DFT results

Within r2SCAN meta-GGA, Sc2Ni9Ga (P4/mmm) (remark: doubtful) is found to have an E_f of -0.34 eV atom⁻¹.
K2TaNbO6 (Imm2) was studied in DFT-LDA, where its computed band gap E_g equals 2.09 eV. When KTa0.5Nb0.5O3 (alloy) is measured, the band gap is 3.6 eV.
Within WC, Ge4SiC (P3m1) is found to have a computed band gap E_g of 0.00 eV.
Ga8Pb (I4/mmm) (in the Al8Pb lattice) was studied in r2SCAN meta-GGA, where its density of electronic states g(E) within roughly 0.2 eV on either side of the Fermi level equals 0.363 states/eV per atom.
HfTi5Ga4 (P4/m) was studied in mBEEF, where its E_f equals -0.46 eV atom⁻¹.
C4H10Te (P1) was studied in r²SCAN+D3(BJ), where its atomic volume equals 9.6 Å^3/atom.
Hf4TaNbSe6Te6 (P1) was studied in MS0, where its density of electronic states g(E) within roughly 0.4 eV on either side of the Fermi level equals 0.409 states/eV per atom.
Ni5Cu4Ge2Sb (P3m1) was studied in r2SCAN meta-GGA (remark: doubtful: the cells may differ in a second way, such as a distortion that only some of them made, so their differences needn't come from the stated change), where its atomic volume equals 12.3 Å^3/atom.
CoNiAgCu (Pmm2) (ε_[001] = -1%, uniaxial) was studied in HSE06 hybrid DFT, where its magnetic moment equals 0.69 μB/atom.
Re2SSeTe2 (P3m1) was studied in r²SCAN+rVV10 (remark: doubtful), where its atomic volume equals 21.6 Å^3/atom.
SnVF5 (Immm) (spins antiparallel between neighbouring (110) planes) was studied in DFT (PBEsol), where its magnetic moment equals 0.00 μB/atom.
Within SG4, In3Al3As2Sb4 (P3m1) (remark: without LO-TO splitting) is found to have an ω_max(Γ) of 348 cm-1.
TiRu2Ni3Al4 (P4mm) was studied in DFT (PBEsol), where its density of electronic states g(E) within roughly 0.2 eV on either side of the Fermi level equals 0.487 states/eV per atom.
Within DFT (PBEsol), Cd4MnPd5 (P4/mmm) (ferromagnetic configuration) is found to have a magnetic moment of 0.43 μB/atom.
Within DFT (PBEsol), AlBAs2 (Cm) is found to have an atomic volume of 18.1 Å^3/atom.
YSc2In2N5 (I4/mmm) was studied in PET-OMat-S (machine-learned potential), where its E_f equals -0.99 eV atom⁻¹.
Within v2-sregTM, hexagonal Ti3Sn (remark: doubtful: the average over energy may be far from the value at the Fermi level itself, and can even change the other way) is found to have a density of electronic states g(E) within roughly 0.2 eV on either side of the Fermi level of 1.081 states/eV per atom.
Within r2SCAN meta-GGA, Ti3Nb2V2N7 (R3m) (+2.25% biaxial strain in the (0001) plane) is found to have an atomic volume of 9.8 Å^3/atom.
Mn5Ta (P-62m) was studied in SevenNet-0 (machine-learned potential), where its E_f equals -0.03 eV atom⁻¹.
beta-cristobalite-type GeO2 (I-42d) was studied in evGW0@r²SCAN, where its computed min. direct gap equals 7.388 eV. In the lab, GeO2 (rutile, P42/mnm) shows an optical gap of 5.35 eV (direct-allowed transition).
Within SevenNet-l3i5 (machine-learned potential), Ir2As3N (P2_1) (remark: doubtful: it relaxed to a cell whose proportions differ from the given one's by over 8%) is found to have an atomic volume of 16.8 Å^3/atom.
Mg2Be3SSe4 (R3m) was studied in evGW@r²SCAN, where its computed band gap E_g equals 4.14 eV.
zinc blende MgTe (ε_[111] = -4.5%, uniaxial) was studied in DFT-LDA, where its optical transition energy (median) equals 4.857 eV, its strain energy per atom equals 9.027 meV atom⁻¹ and its uniaxial stress (+ tensile, − compressive) equals -1.883 GPa.
Within r²SCAN+D3(BJ), InPS (C2/m) is found to have an effective mass of electrons of 0.26 m0.